Calculated properties

## rhombohedral BaB2PbO6 (R-3, #148), nitrogen atom occupying an oxygen lattice site, 1 of 24 replaced
DFT-PBEsol results
substitution energy: 4.7 eV

## tetragonal NbRh intermetallic (P4/mmm, #123), lithium atom occupying a niobium lattice site, 1 of 16 replaced
DFT (r2SCAN) results
remark: doubtful
substitution energy: 0.7 eV

## trigonal Hf3Ti3C2N4 (P3m1, #156), zirconium atom occupying a hafnium lattice site (site 3 of 3), 1 of 12 replaced
MS0 results
remark: doubtful: it includes the strain energy of another functional's geometry
substitution energy: 0.2 eV

## WMoGe2Si2 (Amm2), Mn substituting for W, 1 in 6
DFT (r2SCAN) results
substitution energy: 0.8 eV

## α-Cr, substitutional copper dopant, 1 of 32 replaced
r2SCAN+rVV10 results
substitution energy: 1.3 eV

## Li4Ca3Si2N6 (C2/m), P substituting for N (4-fold site), 1 in 12
hybrid DFT (HSE06) results
remark: doubtful: it includes the strain energy of another functional's geometry
substitution energy: 1.7 eV

## orthorhombic platinum germanide (Pt3Ge2) (Cmcm, #63), rhenium atom occupying a platinum lattice site (10-fold site), 1 of 18 replaced
MACE-MPA-0 (machine-learned potential) results
substitution energy: 1.6 eV

## tetragonal copper mercury gallium selenide (CuHg2GaSe4) (I-4, #82), nickel atom occupying a gallium lattice site, 1 of 5 replaced
r2SCAN+rVV10 results
substitution energy: 1.6 eV